First-principles data

We ran DFT (PBEsol) on the band of the bend of OH bonded to two Hf (the higher in wavenumber of 2 such; 3 modes per cell) on hydroxylated monoclinic HfO2(-111) with terminal and bridging OH densities of 2.3 and 2.3 nm⁻² respectively (1.3 nm² surface cell) (remark: not checked against measurements) and found that its IR intensity per cell with the field normal to the surface is 0.0 km/mol.

We ran scalar-relativistic r²SCAN on the isolated neutral He–B diatomic system (pair potential normalized to the Coulomb repulsion of the bare nuclei, lowest electronic state obtained) (remark: not checked against measurements) and found that its φ(r = 0.05 Å) is 0.772, its φ(r = 0.07 Å) is 0.703, its φ(r = 0.1 Å) is 0.619, its φ(r = 0.125 Å) is 0.564, its φ(r = 0.15 Å) is 0.518 and its φ(r = 0.2 Å) is 0.441.

We ran ωB97X-D3(BJ) on gaseous GeO(OH)2 (name: dihydroxooxogermanium) and found that its zero-point energy correction is 0.852 eV, its lowest harmonic vibrational wavenumber is 235 cm-1 and its highest vibrational frequency in the harmonic approximation is 3869 cm-1.

When the C_Si–Zn_Si complex in Si-I (defect charge 0, total spin 1, approximate point group C3v) is calculated with DD-PBE0 on HSE06 geometries, the spin population summed over all C atoms is 0.02 electrons, the spin population summed over all Si atoms is 1.78 electrons and the spin population summed over all Zn atoms is 0.20 electrons.

We ran r2SCAN meta-GGA on an O atom (bonded to 3 In; 2.62 Å from the defect) at interstitial H (charge -1; as H on metal; nearest metals In at 1.9 Å, In at 1.9 Å, Zn at 3.0 Å, Ga at 3.3 Å and In at 3.4 Å) in amorphous In-Ga-Zn oxide (In:Ga:Zn = 2:2:1) (remark: not checked against measurements; a learned potential made the glass; usually not the lowest form at this charge; without the cell's charged background, about 0.2 eV higher per unit of positive charge; with the core hole its sign may differ) and found that its initial-state O 1s core-level shift (CLS) from the mean O binding energy in the defect-free film is -0.43 eV and its initial-state O 1s core-level binding energy shift relative to the same atom in the defect-free structure is -0.20 eV.

When the reaction [C6H15O3Si]* + Hf(OtBu)4 → OtBu* + [C6H15O3Si]Hf(OtBu)3* (Hf(OtBu)4 = tetrakis(tert-butoxo)hafnium) at a full inhibitor layer of trimethoxy(propyl)silane (bound by Si(nPr)(OMe)3 → SiC6H15O3* + ½ H2; 1.9 per nm²) on clean (0001) surface of ruthenium (1.57 nm² supercell, gas pressure 10 Pa) is calculated with transition-state theory on rev-vdW-DF2//r²SCAN+rVV10 (remark: not checked against measurements; a structure isn't fully relaxed; from a constrained structure, not a true saddle; the final products' energy is unknown; with estimated vibrations), the log10 of the site-normalized net reaction rate in s⁻¹ at 150 °C, with competing channels neglected is -32.5, the log10 of the site-normalized net reaction rate in s⁻¹ at 250 °C, with competing channels neglected is -27.3 and the log10 of the site-normalized net reaction rate in s⁻¹ at 350 °C, with competing channels neglected is -23.7.

When the isolated neutral P–Y diatomic system (lowest-lying electronic state obtained) is calculated with scalar-relativistic r²SCAN, the highest occupied molecular orbital energy at a separation of 1.8 Å is -3.41 eV, the highest occupied molecular orbital energy at a separation of 2 Å is -3.90 eV and the highest occupied molecular orbital energy at a separation of 2.2 Å is -4.27 eV.

When P_S in free-standing monolayer GaS is calculated with HSE06 hybrid DFT (remark: a lower bound, as the guest's own compounds aren't counted; not checked against measurements), the neutral formation energy, Ga-rich, with P from black P is 0.56 eV and the neutral formation energy, S-rich, with P from black P is 2.11 eV.

When the NbOI2-type NbOBr2 monolayer (at +4% strain along the halogen-bridged axis with the other axis held, in a form with the cell's two metals shifted opposite ways, on the polar form's lattice) is calculated with DFT (PBEsol) (remark: not checked against measurements), the E_rel (reference: polar structure) is 3.53 meV per 8-atom cell.

We ran r2SCAN meta-GGA on the N_O–V_O complex in wurtzite ZnO (charge -1, Cs symmetry, local vibrational mode: the 2nd highest of 3, mainly a stretch of Zn-N) (remark: its lab check passed, but had no case like this) and found that its harm. freq. is 636 cm-1 and its harmonic vibrational frequency with the defect's ¹⁴N replaced by ¹⁵N is 618 cm-1.

We ran RPBE//r²SCAN+rVV10 on the etch step (*N)2(*NH)Si(OH) + HF(g) → (*N)2SiF(OH)···*NH2 (HF adding across the Si-N back bond (to *NH), with a neighbouring group of the surface as the proton's relay) on β-Si3N4(0001) with 6.0 OH and 6.0 NH per nm² (1.50 nm² cell) (remark: not checked against measurements; the surface is metastable, as it has a lower form) and found that its ΔE_ads prior to reaction (< 0 when bound) is -0.21 eV, its energy of the product state with respect to the non-interacting reactants is 0.98 eV and its E(product) − E(separated reactants) at the best site found is 0.84 eV.

We ran r²SCAN+rVV10 on the reaction O-[C4H12NSi]* + WF6 → O-WF5* + [C4H12NSi]F at a full inhibitor layer of bis(dimethylamino)dimethylsilane (bound by SiMe2(NMe2)2 + H* → SiC4H12N* + C2H7N; 2.1 per nm²), less one molecule per cell, on amorphous SiO2 with 4.1 OH per nm² (1.45 nm² cell) (remark: one patch of a glass that a learned potential made; the reference layer relaxed to a lower form; the slab has a lower form) and found that its qB(reacting O, TS) from Bader charge analysis is -1.49 e, its qB(reacting Si, TS) from Bader charge analysis is 3.06 e, its qB(reacting W, TS) from Bader charge analysis is 3.44 e and its qB(reacting F, TS) from Bader charge analysis is -0.77 e.

We ran scalar-relativistic Hartree-Fock on the isolated neutral Sc–Ba diatomic system (pair energy minus the sum of the isolated-atom energies, lowest state found) (remark: not checked against measurements) and found that its interatomic potential energy U(r) at r = 0.25 Å is 11712.3 eV, its interatomic potential energy U(r) at r = 0.3 Å is 7529.8 eV, its interatomic potential energy U(r) at r = 0.35 Å is 5094.8 eV, its interatomic potential energy U(r) at r = 0.4 Å is 3597.5 eV, its interatomic potential energy U(r) at r = 0.45 Å is 2630.5 eV and its interatomic potential energy U(r) at r = 0.5 Å is 1942.7 eV.

When slip by 1/2[1-10] on the (111) plane in Ge (Fd-3m, no. 227) (shuffle plane, n-type with a carrier density of 10×10²⁰ cm⁻³) is calculated with PBEsol on r²SCAN geometries (remark: not checked against measurements), the γus (normal and lateral relaxation) is 866 mJ/m².

We ran dielectric-dependent range-separated hybrid r²SCAN on Nb_Mo in free-standing monolayer 2H-MoS2 under 4% biaxial tensile strain (remark: such values missed their lab check) and found that its (0/-1) charge transition level above the VBM is 0.79 eV, its (0/-1) charge transition level below the CBM is 0.96 eV and its defect level ε(0/-1) with respect to the vacuum level is -5.57 eV.

We ran ωB97X-D3(BJ) on gaseous InMe2(NHtBu)⁻ (doublet, anion of: (tert-butylamido)dimethylindium) and found that its zero-point energy correction is 5.616 eV.

We ran r2SCAN meta-GGA on (Zn, Si) co-doped layered hexagonal AlN with 8.33% Zn and 8.33% Si on the cation sites, layers held flat (wz (0001) in-plane lattice, ε∥ = +3%, 1 SQS, Al40Zn4Si4N48) (remark: not checked against measurements) and found that its energy above the wurtzite film is 257.2 meV per formula unit.

When an O atom (bonded to 2 In and 2 Zn at 1.97 to 2.21 Å) in a-InGaZnO4 model prepared by cooling at 270 K/ps (defect-free, melt-quenched sample 4) is calculated with HSE06 on r²SCAN geometries (remark: such values missed their lab check; a learned potential made the glass), the ¹⁷O QCC (C_Q) is 3.02 MHz.

When the reaction Ru(cyclo[CCHCHCHCH])* → Ru* + cyclo[CCHCHCHCH]* on Ru/Si-terminated CsCl-type RuSi(110) is calculated with harmonic transition-state theory on rev-vdW-DF2 (remark: this method missed its lab check on barriers; no saddle, and the path may rise further), the 200 °C forward rate constant, log10(k/s⁻¹) is -4.7, the 300 °C forward rate constant, log10(k/s⁻¹) is -1.5, the 400 °C forward rate constant, log10(k/s⁻¹) is 0.7 and the log10 of the reverse reaction rate per site in s⁻¹ at unit coverages and 300 °C is 9.0.

We ran r²SCAN+rVV10+SOC on OH_Se substitutional complex in monolayer 1T-HfSe2 without substrate (remark: a shallow level, mostly set by the cell's size; depends on the cell's size; one charge is never the lowest in HSE06 (negative U); such values missed their lab check) and found that its (+1/0) charge transition level above the VBM is 0.61 eV, its (+1/0) charge transition level below the CBM is 0.18 eV and its defect level ε(+1/0) with respect to the vacuum level is -5.11 eV.

We ran ωB97M-V//r²SCAN+rVV10 on the reaction Ni* + F* + CH4(g) → Ni(CH3)* + HF(g) at a top Ni atom (originally bonded to 5 F) on NiF2(110) (1.20 nm² cell) (remark: not checked against measurements) and found that its energy of reaction for ligand uptake is 2.33 eV.

When the gas-phase dissociative electron attachment e⁻ + MoCl5(OH) → MoCl4(OH)⁻ + Cl is calculated with PBE0-D3(BJ)//ωB97X-D3(BJ) (remark: not checked against measurements), the thermochemical threshold at 0 K is -2.61 eV.

We ran LAK on r²SCAN geometries on an O atom (bonded to 3 In and 1 Zn; 2.56 Å from the defect) at an O vacancy holding one H (charge -1; as H on metal; the missing O was bonded to 3 In and 1 Zn; nearest metals In at 1.9 Å, In at 2.2 Å, In at 2.2 Å, In at 2.4 Å and Zn at 2.9 Å) in amorphous indium gallium zinc oxide with an atomic ratio of In:Ga:Zn = 4:2:3 (remark: such values missed their lab check; a learned potential made the glass; it may ionize in a larger cell; metals trap two of the electrons, and in HSE06 such forms are almost never as stable as charge +1; the sign means little, as η is near 1) and found that its ¹⁷O QCC (C_Q) is -2.88 MHz.

We ran r2SCAN meta-GGA on an O atom (bonded to 3 Ga; 2.63 Å from the defect) at interstitial H (charge -1; as a hydroxyl; nearest metals Ga at 2.4 Å, Zn at 2.5 Å, Zn at 2.5 Å, Ga at 2.8 Å and In at 3.0 Å) in amorphous indium gallium zinc oxide with an atomic ratio of In:Ga:Zn = 1:4:1 (remark: such values missed their lab check; a learned potential made the glass; it may ionize in a larger cell; metals trap two of the electrons, and in HSE06 such forms are almost never as stable as charge +1) and found that its ¹⁷O QCC (C_Q) is 4.64 MHz and its quadrupolar asymmetry parameter ηQ is 0.37.